Formula; Symmetry; Functional; Result
Cs2WCl2F4; C2/m; r2SCAN+U+rVV10; "mean Bader charge (Cs) 0.91 e; mean Bader charge (W) 2.57 e; mean Bader charge (Cl) -0.69 e; mean Bader charge (F) -0.75 e"
intermetallic Hf₂Ga; P6₃/mmc, No. 194; DFT-r2SCAN; "interband ε2 (3 eV) 17; interband ε2 (5 eV) 9.7"
Cu2SiTe2Se; Cmc21; DFT-r2SCAN; "mean Bader basin volume (Cu) 16.3 Å³; mean Bader basin volume (Si) 15.1 Å³; mean Bader basin volume (Te) 34.3 Å³; mean Bader basin volume (Se) 28.7 Å³"
C3H10BaNO9P3; P-1; r2SCAN+rVV10; "electrons per atom (filled shells, O 2p) 5.0; band centre from the valence band top (filled shells, O 2p) -2.27 eV; electrons per atom (filled shells, N 2p) 3.0; band centre from the valence band top (filled shells, N 2p) -6.51 eV; electrons per atom (filled shells, H 1s) 0.5; band centre from the valence band top (filled shells, H 1s) -5.51 eV"